Formula & Symmetry & System & Theory & Remark & Result \\
\hline
N_O near the a-Al2O3/a-InGa3Zn2O8 interface & - & interface 1, depth 5.2 Å into a-Al2O3, 4 aluminum neighbors & HSE & one site in one model; not converged with the cell's size; this method missed its lab check & U_eff (q = 0) 0.44 eV \\
elementary step *SiH3F → *SiH2F + *H on the Ni/Si-terminated (010) facet of NiSi in the cell setting with b < a < c & - & - & optB88-vdW//rev-vdW-DF2 & not checked against measurements; a bond is so stretched that an adsorbate may be little more than its pieces & ΔrE for separately adsorbed species -0.53 eV \\
polar orthorhombic (Pca21) Hf0.5Zr0.5O2 with Sc on 3.12% of the cation sites and F on 1.56% of the anion sites & - & stress-free, one quasi-random Zr16Hf15ScO63F cell & r2SCAN+rVV10 & - & Sc effective coordination number 6.8; mean bond distance of Sc to its bonded neighbours 2.146 angstrom; Hf effective coordination number 6.8; mean bond distance of Hf to its bonded neighbours 2.132 angstrom; Zr effective coordination number 6.8; mean bond distance of Zr to its bonded neighbours 2.145 angstrom \\
α-cristobalite SiO2(101) with 4.9 single silanols per nm² & - & reaction O-H* + Fe(iPr-amd)2 → O-Fe(iPr-amd)* + HiPr-amd (first ligand exchange; iPr-amd = N,N'-diisopropylacetamidinato), 1.63 nm² cell & ωB97M-V//r2SCAN+rVV10 & not checked against measurements & E_ads before reaction (negative = bound) -1.40 eV; reaction energy ΔE, separated reactants → separated products -0.66 eV; energy change from the separated reactants to the separated products, at the energetically preferred site found -0.84 eV; energy of reaction from isolated reactants to adsorbed products, before any product desorbs -2.19 eV; ΔE_des of the gaseous product 1.53 eV \\
CuAu-I ordered As2GaIn & P-4m2 & Sn–vacancy defect pair (Sn_In–V_In), In and Ga in alternate (001) planes (the real alloy is mostly random), charge -2, atom: As with 2 Ga at 2.49 to 2.50 Å and 1 Sn at 2.61 Å, 2.2 Å from the defect & HSE06 ΔSCF on r2SCAN geometries & such values missed their lab check; one k-point can split like atoms by about 0.3 eV & ΔBE(As 3d) vs. defect-free bulk -0.54 eV \\
wurtzite GaN & P63mc & B on Ga's site next to S on N's site, charge +1, Cs symmetry, local vibrational mode: the highest of 8 & r²SCAN & - & fraction of the mode's kinetic energy localized on the defect's B atom 0.57; mode kinetic energy fraction on N at 1.59 Å from the defect B atom (higher value of 2 such neighbors) 0.11; kinetic energy distribution (KED) fraction for the more weakly contributing of 2 N atoms located 1.59 Å from the defect B 0.09; normalized kinetic energy distribution (KED) weight in the mode for a neighboring N atom 1.60 Å away from the defect's B 0.07; tilt of the defect B atom's oscillation direction away from the c-axis 87 deg \\
reaction MoCp2Cl2* → MoCpCl2* + (Cp)* on Mo(110) precovered with 6.8 Cl per nm² & - & periodic surface cell of 1.75 square nanometres & rev-vdW-DF2 & this method missed its lab check on clean surfaces' barriers; the path may rise further; any barrier to entering the layer is left out; only an estimate, as no saddle converged & energy of the activated complex relative to the reactant in the gas phase -0.17 eV \\
the reaction HCOOH* → CHOH* + O* on Ru(10-15) precovered with 1.8 (Cp) per nm² & - & 1.69 nm² cell & harmonic transition-state theory on optB88-vdW//rev-vdW-DF2 & the same calculation in rev-vdW-DF2 missed its lab check on clean surfaces' barriers & log10 k_fwd (s⁻¹) at 200 °C 4.6; log10 k_fwd (s⁻¹) at 300 °C 6.0; log10 k_fwd (s⁻¹) at 400 °C 7.0; base-10 logarithm of the per-site reverse rate constant in s⁻¹ at 300 °C and unit coverages -2.0 \\
first TS in HF-mediated Si-Si bond cleavage of the silicon cluster Si(OH)3-SiH2F in water & - & 3 further explicit waters, etchant at 1 mol/L, associative path; at this point: Si-F forms and 2 H transfers & ωB97M-V/SMD//B3LYP-D4 & - & Wiberg bond index (WBI) for the Si-Si bond to the departing group 0.85; q_IAO(central Si) 1.54 e; IAO partial charge of the leaving silicon atom 0.77 e; Wiberg bond index (WBI) for the incipient Si–F bond 0.31 \\
reaction Ir(MeCp)(chd)(g) + 6 HCOOH(g) → Ir(s) + C6H6(g) + 12 CO(g) + 21/2 H2(g) & - & chd: 1,3-cyclohexadiene & rev-vdW-DF2 & this method missed its lab check, putting depositions too far uphill & ΔE_rxn (electronic) 14.00 eV; reaction Gibbs energy at 200 °C with all gaseous species at partial pressures of 1 bar 0.36 eV; reaction Gibbs energy at 300 °C with all gaseous species at partial pressures of 1 bar -1.92 eV; reaction Gibbs energy at 400 °C with all gaseous species at partial pressures of 1 bar -4.22 eV \\
[La(C2O4)(OH)(H2O)5]⁰(aq) & - & distorted dodecahedral, singlet, ligand bound by 2 carboxyl O; ligand, in any protonation state: oxalate & ωB97M-V/SMD//B3LYP-D4 with no outer waters & - & La charge in Knizia's intrinsic atomic orbital scheme 1.68 e; IAO partial charge summed over the oxalate ligand -1.58 e; mean net charge per inner-sphere water molecule in the intrinsic atomic orbital basis 0.10 e; OH ligand charge (IAO) -0.61 e; charge of the most positive hydrogen atom in the intrinsic atomic orbital basis 0.425 e \\
bare a-Al2O3 & - & surface Al atom (bonded to 5 O; 3.0 Å below the adsorbate-free surface's top heavy atom) beside reacted InMe3 (split into C2H6In (on O) and CH3 (on Al)), 0.90 nm⁻² coverage & r2SCAN ΔSCF on r2SCAN+rVV10 geometries & its lab check passed, but had no case like this; one small patch, and a learned potential made the glass; other products may be lower & Al 2p3/2 binding energy shift relative to the substrate peak 0.02 eV; Al 2p3/2 XPS shift due to initial-state effects, measured from the substrate's own peak 0.01 eV; final-state relaxation term in BE(Al 2p3/2) − BE(substrate Al 2p3/2) 0.01 eV \\
SiO2 on the polar faces of Al0.25Ga0.75N & - & Ga atom (bonded to 4 N at 1.95 to 1.97 Å; 3.5 Å from the defect's centre; 3.9 Å into the Al0.25Ga0.75N from the interface at the N face (000-1) of Al0.25Ga0.75N) at interstitial H (charge +1; 5.1 Å into the Al0.25Ga0.75N from the interface at the N face (000-1) of Al0.25Ga0.75N) in a stack & PBEsol ΔSCF on HSE06 geometries & atoms' shifts narrowly missed their lab check; one small model of the interface & Ga 2p BE shift (reference: mean line position inside defect-free Al0.25Ga0.75N) 0.36 eV; initial-state term of the Ga 2p XPS chemical shift, measured from the mean peak position within the Al0.25Ga0.75N layer of the defect-free model 0.36 eV; Ga 2p final-state shift vs. the average peak position in the interior of the pristine Al0.25Ga0.75N 0.00 eV \\
monoclinic ZrO2, space group P21/c, with Ba on 3.12% and Ta on 6.25% of cation sites & - & relaxed lattice parameters and positions (zero stress), one Zr29Ta2BaO64 SQS, no configurational averaging & HSE06 on r2SCAN+rVV10 geometries & not checked against measurements & ΔE relative to the polar Pca2_1 phase -51.9 meV per formula unit \\
HfI4 + (CH3)2NNH2 → Hf(CH3N(CH3)NH)I3 + HI (protonolysis, gas phase) & - & - & PW6B95-D3(BJ)//ωB97X-D3(BJ) & the same calculation in ωB97M-V missed its lab check on transition metals' reaction enthalpies & heat of reaction ΔH at 298 K -2.8 kJ/mol \\
gas-phase dissociative ionization e⁻ + Sn(hmds)(OH) → Sn(OH) + hmds⁺ (rearranged) + 2 e⁻ & - & hmds: bis(trimethylsilyl)amido & PBE0-D3(BJ)//ωB97X-D3(BJ) & not checked against measurements & thermodynamic threshold energy at 0 K 9.03 eV \\